DFT (r2SCAN) run on RuTlF6(11-20) slab (R-3m), 11.6 Å slab finished: surface energy = 0.10 J/m²
DFT (PBEsol) run on Cu4Si(110) slab (I4/m), 11.9 Å slab finished: surface energy = 1.84 J/m²
WC run on MgZrAl(10-10) slab (P-62m), 13.6 Å slab (remark: doubtful: it includes the strain energy of another functional's geometry) finished: surface energy = 1.67 J/m²
PET-OMat-S (machine-learned potential) run on CdSnAsSb(11-20) slab (R3m), 6.7 Å slab finished: surface energy = 0.39 J/m²
DFT (LDA) run on BaIr (R-3m), (11-20) surface, 6.5 Å film (remark: doubtful: it includes the strain energy of another functional's geometry) finished: surface energy = 1.04 J/m²
DFT (PBEsol) run on AgCu3(100) slab (P4/nmm), 8.2 Å slab finished: surface energy = 1.58 J/m²
SCAN+rVV10 run on BaSiTe3 (P-1), (100) surface, 22.6 Å film (remark: doubtful: it includes the strain energy of another functional's geometry) finished: surface energy = 0.21 J/m²
MS-PBEl run on Hf3Ir2RhAl3(10-10) slab (P-62m), 18.6 Å slab (remark: doubtful: it includes the strain energy of another functional's geometry) finished: surface energy = 2.35 J/m²
hybrid DFT (HSE06) run on barium dicarbide(010) slab (C2/c), 4.7 Å slab finished: surface energy = 0.57 J/m²
GAM run on RbAu2PSe4(010) slab (I222), 12.0 Å slab (remark: doubtful: it includes the strain energy of another functional's geometry) finished: surface energy = 0.09 J/m²
DFT (r2SCAN) run on CoCuAl3(11-20) slab (R3m), 4.1 Å slab finished: surface energy = 1.31 J/m²
DFT (LDA) run on MgAgZn2(100) slab (I-4m2), 8.2 Å slab (remark: doubtful: it includes the strain energy of another functional's geometry) finished: surface energy = 1.07 J/m²